t-Te, substitutional bromine, with the pure elements as reservoirs
functional: r²SCAN+rVV10 with HSE06 band edges
remark: an unsure finite-size correction; not checked against measurements
formation energy for EF in the middle of the band gap: 0.05 eV
ground-state defect charge for EF − EV = Eg/2: 1 e

wurtzite GaN (P63mc), Re on Ga's site, with the pure elements as reservoirs
functional: rev-vdW-DF2 with HSE06 band edges
remark: not checked against measurements
formation energy for EF in the middle of the band gap: 3.61 eV
ground-state defect charge for EF − EV = Eg/2: 2 e

zincblende CdS, oxygen at the sulfur position, with the pure elements as reservoirs
functional: rev-vdW-DF2 with HSE06 band edges
remark: not checked against measurements
formation energy for EF in the middle of the band gap: -0.51 eV
ground-state defect charge for EF − EV = Eg/2: 0.00 e

3C-SiC (F-43m), Ir on Si's site, with the pure elements as reservoirs
functional: DFT-HSE06
remark: a hybrid suits this metal reservoir poorly; not checked against measurements
formation energy for EF in the middle of the band gap: 3.92 eV
ground-state defect charge for EF − EV = Eg/2: 1 e
formation energy in the +1 charge state with the Fermi level at the valence band maximum: 2.81 eV
formation energy in the 0 charge state with the Fermi level at the valence band maximum: 4.67 eV

Al7ScN8 (#8), titanium at the aluminum position, an ordered alloy, on the 2a site with 4 N neighbours at a mean 1.91 Å, with the pure elements as reservoirs
functional: rev-vdW-DF2 with HSE06 band edges
remark: not checked against measurements
formation energy for EF in the middle of the band gap: 0.10 eV
ground-state defect charge for EF − EV = Eg/2: 1 e

rhombohedral BaTiO3 (R3m), H on O's site, with the pure elements as reservoirs
functional: DFT-HSE06
remark: not checked against measurements
formation energy for EF in the middle of the band gap: 2.82 eV
ground-state defect charge for EF − EV = Eg/2: 1 e
formation energy in the +1 charge state with the Fermi level at the valence band maximum: 0.68 eV

rhombohedral Sb2Te3, zinc interstitial, with the pure elements as reservoirs
functional: DFT-HSE06
remark: an unsure finite-size correction; a lower state may be missing; not checked against measurements
formation energy for EF in the middle of the band gap: 0.37 eV
ground-state defect charge for EF − EV = Eg/2: 2 e
formation energy in the +2 charge state with the Fermi level at the valence band maximum: -0.06 eV

AlSb, arsenic at the antimony position, with the pure elements as reservoirs
functional: rev-vdW-DF2 with HSE06 band edges
remark: not checked against measurements
formation energy for EF in the middle of the band gap: -0.60 eV
ground-state defect charge for EF − EV = Eg/2: 0.00 e

cristobalite-like GeSe2 (I-42d), Al on Ge's site, with the pure elements as reservoirs
functional: rev-vdW-DF2 with HSE06 band edges
remark: not checked against measurements
formation energy for EF in the middle of the band gap: -1.29 eV
ground-state defect charge for EF − EV = Eg/2: -1 e

monoclinic HfO2 (#14), nitrogen at the oxygen position, on the 4e site with 3 Hf + 1 O neighbours at a mean 2.19 Å, with the pure elements as reservoirs
functional: DFT-HSE06
remark: not checked against measurements
formation energy for EF in the middle of the band gap: 4.91 eV
ground-state defect charge for EF − EV = Eg/2: -1 e
formation energy in the +4 charge state with the Fermi level at the valence band maximum: -0.38 eV
formation energy in the +3 charge state with the Fermi level at the valence band maximum: 0.80 eV
formation energy in the +2 charge state with the Fermi level at the valence band maximum: 2.25 eV
formation energy in the +1 charge state with the Fermi level at the valence band maximum: 3.85 eV

rutile SnO2 (P42/mnm), interstitial Al, with the pure elements as reservoirs
functional: r²SCAN with HSE06 band edges
remark: a lower state may be missing; an unsure finite-size correction; not checked against measurements
formation energy for EF in the middle of the band gap: -5.14 eV
ground-state defect charge for EF − EV = Eg/2: 3 e

ZrHfO4 (#65), chromium at the hafnium position, with the pure elements as reservoirs
functional: DFT-HSE06
remark: a hybrid suits this metal reservoir poorly; not checked against measurements
formation energy for EF in the middle of the band gap: 4.73 eV
ground-state defect charge for EF − EV = Eg/2: -1 e
formation energy in the +2 charge state with the Fermi level at the valence band maximum: 4.99 eV
formation energy in the +1 charge state with the Fermi level at the valence band maximum: 5.44 eV
formation energy in the 0 charge state with the Fermi level at the valence band maximum: 6.16 eV
formation energy in the -1 charge state with the Fermi level at the valence band maximum: 7.39 eV

CuAu-ordered AlGaAs2, tungsten at the gallium position, an ordered alloy, with the pure elements as reservoirs
functional: DFT-HSE06
remark: a hybrid suits this metal reservoir poorly; not checked against measurements
formation energy for EF in the middle of the band gap: 3.70 eV
ground-state defect charge for EF − EV = Eg/2: 1 e
formation energy in the +1 charge state with the Fermi level at the valence band maximum: 2.78 eV
formation energy in the 0 charge state with the Fermi level at the valence band maximum: 3.91 eV
formation energy in the -1 charge state with the Fermi level at the valence band maximum: 5.66 eV

zircon (ZrSiO4), iridium at the zirconium position, with the pure elements as reservoirs
functional: r²SCAN with HSE06 band edges
remark: not checked against measurements
formation energy for EF in the middle of the band gap: 12.05 eV
ground-state defect charge for EF − EV = Eg/2: -1 e

rutile GeO2 (P42/mnm), Zn on Ge's site, with the pure elements as reservoirs
functional: rev-vdW-DF2 with HSE06 band edges
remark: not checked against measurements
formation energy for EF in the middle of the band gap: 3.75 eV
ground-state defect charge for EF − EV = Eg/2: -2 e

monoclinic ZrO2, nitrogen at the oxygen position, on the 4e site with 3 Zr + 1 O neighbours at a mean 2.21 Å, with the pure elements as reservoirs
functional: DFT-HSE06
remark: not checked against measurements
formation energy for EF in the middle of the band gap: 5.00 eV
ground-state defect charge for EF − EV = Eg/2: -1 e
formation energy in the +4 charge state with the Fermi level at the valence band maximum: -1.34 eV
formation energy in the +3 charge state with the Fermi level at the valence band maximum: 0.13 eV
formation energy in the +2 charge state with the Fermi level at the valence band maximum: 1.75 eV
formation energy in the +1 charge state with the Fermi level at the valence band maximum: 3.56 eV